Simulation summary

formula; symmetry; case; expt.; functional; result
orthorhombic F6InLu; Imma; -; -; DFT (r2SCAN); "density 3.67 g/cm3; energy above the lowest-energy combination of other phases 64 meV/atom; cohesive energy (E_coh) 5.03 eV/atom"
monoclinic Cl2I6Si3; C2; -; -; rev-vdW-DF2; density 3.73 g/cm3
tetragonal Bi4CdLa2; I-4m2; spin polarization neglected; -; DFT (r2SCAN); "density 8.86 g/cm3; cohesive energy (E_coh) 3.33 eV/atom; DOS at the Fermi level 0.40 per eV per atom"
monoclinic zinc hexathiohypodiphosphate; C2/m; -; density 3.207 g/cm³ (monoclinic, calculated from X-ray cell); r²SCAN+rVV10; "density 3.23 g/cm3; energy above the lowest-energy combination of other phases -3 meV/atom; cohesive energy (E_coh) 3.42 eV/atom"
VFe2As; I4/mmm; -; -; DFT (PBE); "density 8.27 g/cm3; cohesive energy (E_coh) 4.65 eV/atom; DOS at the Fermi level 0.68 per eV per atom"
monoclinic LiMoO6V; Cm; -; -; DFT (r2SCAN); "density 3.96 g/cm3; energy above the lowest-energy combination of other phases 11 meV/atom; cohesive energy (E_coh) 5.53 eV/atom"
triclinic Si8Y3Zr7; P1; -; -; DFT (r2SCAN); "density 5.27 g/cm3; energy above the lowest-energy combination of other phases 7 meV/atom; cohesive energy (E_coh) 5.91 eV/atom; DOS at the Fermi level 0.61 per eV per atom"
tetragonal NaNbO5Pb2; P4mm; -; -; vdW-DF-cx; density 7.12 g/cm3
CN2S2Cl2; Pbca; -; -; rev-vdW-DF2; density 2.18 g/cm3
tetragonal plumbous fluoride; I4/mmm; -; PbF2 (phase not stated): density 8.445 g/cm³ (298 K), cohesive energy 3.51 eV per atom (heats of formation); DFT (PBE); "density 8.85 g/cm3; energy above the lowest-energy combination of other phases 249 meV/atom; cohesive energy (E_coh) 3.88 eV/atom"
orthorhombic BrF2KPb; Cmcm; -; -; r²SCAN+rVV10; "density 5.51 g/cm3; cohesive energy (E_coh) 3.83 eV/atom"
monoclinic FeMgNiO4; C2/m; -; -; r²SCAN+U; "density 4.63 g/cm3; DOS at the Fermi level 0.094 per eV per atom"
monoclinic CoFeO5V; C2/m; -; -; r²SCAN+U; "density 3.94 g/cm3; energy above the lowest-energy combination of other phases 37 meV/atom"
FeCl2; R-3; -; "FeCl2 (R-3m): cohesive energy 3.47 eV per atom (heats of formation); FeCl2 (lawrencite, R-3m): density 3.212 g/cm³ (X-ray)"; DFT (PBE); "density 3.04 g/cm3; energy above the lowest-energy combination of other phases 166 meV/atom; cohesive energy (E_coh) 3.18 eV/atom"
rhombohedral BrClCs2; R-3m; -; -; r²SCAN+rVV10; "density 3.58 g/cm3; energy above the lowest-energy combination of other phases 42 meV/atom; cohesive energy (E_coh) 3.25 eV/atom"
monoclinic Cl5OP; P2_1/m; -; -; r²SCAN+D4; "density 2.08 g/cm3; energy above the lowest-energy combination of other phases 9 meV/atom"
monoclinic HgCH3Cl; P2_1/m; -; -; r²SCAN+D4; "density 4.26 g/cm3; energy above the lowest-energy combination of other phases 110 meV/atom"
tetragonal GaNi9; P4/m; spin polarization neglected; -; DFT (PBE); "density 8.96 g/cm3; cohesive energy (E_coh) 4.62 eV/atom; DOS at the Fermi level 2.48 per eV per atom"
orthorhombic O5PaTa; Pmma; -; -; DFT (r2SCAN); "density 8.22 g/cm3; energy above the lowest-energy combination of other phases 41 meV/atom; cohesive energy (E_coh) 7.53 eV/atom"
rhombohedral potassium hexafluorophosphate; R-3m; -; KPF6 (phase not stated): density 2.55 g/cm³ (298 K); DFT (PBE); "density 2.61 g/cm3; energy above the lowest-energy combination of other phases -159 meV/atom; cohesive energy (E_coh) 4.19 eV/atom"
LiLuI4; P2/c; -; -; DFT (r2SCAN); "density 4.93 g/cm3; energy above the lowest-energy combination of other phases 43 meV/atom; cohesive energy (E_coh) 3.28 eV/atom"
cubic Os2SiZr; Fm-3m; spin polarization neglected; -; r²SCAN+rVV10; "density 13.88 g/cm3; cohesive energy (E_coh) 7.44 eV/atom"
orthorhombic CaCu2O3; Pmmn; -; -; DFT (r2SCAN); "density 4.89 g/cm3; energy above the lowest-energy combination of other phases 34 meV/atom; cohesive energy (E_coh) 4.63 eV/atom"
Cs2KAlP2; Ibam; -; -; DFT (r2SCAN); "density 3.36 g/cm3; energy above the lowest-energy combination of other phases -14 meV/atom; cohesive energy (E_coh) 2.74 eV/atom"
tetragonal strontium selenogallate; P4/nbm; -; -; DFT (PBE); "density 4.65 g/cm3; cohesive energy (E_coh) 3.53 eV/atom"
monoclinic Ba(OH)2·H2O; Pm; -; Ba(OH)2(H2O) (phase not stated): density 3.743 g/cm³ (powder, relative density); r²SCAN+rVV10; "density 3.82 g/cm3; energy above the lowest-energy combination of other phases 23 meV/atom; cohesive energy (E_coh) 4.15 eV/atom"
tetragonal Al2SrZn2; I4/mmm; -; -; DFT (r2SCAN); "density 4.45 g/cm3; energy above the lowest-energy combination of other phases -33 meV/atom; cohesive energy (E_coh) 2.71 eV/atom; DOS at the Fermi level 0.34 per eV per atom"
rhombohedral Ce2Cu11Pd6; R-3m; -; -; DFT (PBE); "density 9.32 g/cm3; energy above the lowest-energy combination of other phases 49 meV/atom; cohesive energy (E_coh) 3.97 eV/atom; DOS at the Fermi level 0.88 per eV per atom"
cubic SnTc2Zr; Fm-3m; -; -; DFT (r2SCAN); "density 9.74 g/cm3; energy above the lowest-energy combination of other phases 98 meV/atom; cohesive energy (E_coh) 5.59 eV/atom; DOS at the Fermi level 0.68 per eV per atom"
BaPb3; P63/mmc; -; BaPb3 (Mg3In type, R-3m): density 9.62 g/cm³ (single crystal, X-ray density, single-crystal X-ray diffraction); r²SCAN+rVV10; "density 9.40 g/cm3; energy above the lowest-energy combination of other phases -15 meV/atom; cohesive energy (E_coh) 3.38 eV/atom; DOS at the Fermi level 0.42 per eV per atom"
tetragonal Ge2LaNi2; I4/mmm; -; -; DFT (r2SCAN); "density 7.70 g/cm3; energy above the lowest-energy combination of other phases -25 meV/atom; cohesive energy (E_coh) 4.90 eV/atom; DOS at the Fermi level 0.79 per eV per atom"
monoclinic Al3Si2Y2; C2/m; -; -; DFT (PBE); "density 3.89 g/cm3; energy above the lowest-energy combination of other phases -11 meV/atom; cohesive energy (E_coh) 4.53 eV/atom; DOS at the Fermi level 0.29 per eV per atom"